Computed values

## tetragonal As1 Fe1 Na1 [P4/nmm], (1 0 0) surface plane, 9.7-Å-thick slab
LDA results
remark: doubtful
N(E) within ~0.2 eV of EF: 0.977 states/eV per atom

## trigonal Ge2 Si1 [P3m1], neutral antisite germanium on the silicon sublattice (Ge_Si) (site 2 of 4), 36-atom simulation cell
HSE06 results
theoretical maximum gap around the Fermi energy: 1.048 eV
theoretical occupied-unoccupied gap: 1.048 eV